Calculated properties

Q: What does PBE give for Li₂NbO₆P (R3, No. 146)?
A: The energy of formation is -2.28 eV/atom.

Q: What does optB88-vdW give for the beryllium zinc selenide BeZnSe₂ (P3m1, No. 156)?
A: The energy of formation is -0.68 eV/atom.

Q: What does PET-OMAD-S (machine-learned potential) give for C₅GeSi₄ (R3m, No. 160)?
A: The energy of formation is 0.50 eV/atom.

Q: What does LDA give for TaNbVN3 (P3m1)?
A: The energy of formation is -1.53 eV/atom.